First-principles data

(100)-(2×1) Si0.5Ge0.5 with one H on each dimer atom, etch step (*Ge)2(*SiH)Ge(OH) + H2O(g) → (*Ge)2Ge(OH)2 + *SiH2 (H2O breaking the Ge-Si dimer bond), surface area of 1.22 nm² per cell by r2SCAN+rVV10 (remark: one random arrangement of the alloy) -> r(Ge-O) at the TS, bond formed 2.13 Å, r(Si-H) at the TS, bond formed 2.32 Å, r(O-H) at the TS, bond broken 1.00 Å, r(Ge-Si) at the TS, bond broken 3.24 Å, ω_imag at the TS, lower bound on its absolute value 156 cm-1